{"compound": "Cd2MgZn3S6", "space_group": "#1", "method": "HSE06", "theoretical E_gap [eV]": 2.98}
{"compound": "Cd3Al2Te6", "space_group": "#146", "method": "HSE06", "theoretical E_gap [eV]": 2.13}
{"compound": "Sc3Se2S2", "space_group": "C2/m", "system": "+2% biaxial strain in the (001) plane", "method": "MS-PBEl", "theoretical E_gap [eV]": 0.00}
{"compound": "Ta2Cu2Si2AsP", "space_group": "#99", "method": "HISS+SOC", "theoretical E_gap [eV]": 0.00}
{"compound": "CdAlF6", "space_group": "#166", "system": "at the lattice parameters of CdTlF6", "method": "HSE12s", "theoretical E_gap [eV]": 0.00}
{"compound": "GeBiTe2Se", "space_group": "#5", "method": "evGW0@r²SCAN", "theoretical E_gap [eV]": 0.92}
{"compound": "RhNi2Mg3", "space_group": "#123", "method": "TPSS", "theoretical E_gap [eV]": 0.00}
{"compound": "W2CuGa", "space_group": "#47", "method": "PBEsol", "theoretical E_gap [eV]": 0.00}